First-principles data

PtCoSi4 (No. 166) | WC | average DOS within approximately ±0.2 eV of the Fermi level 0.188 states/eV per atom
GaTi4C2S (No. 187) | r2SCAN+rVV10 | volume per atom 13.0 A^3/atom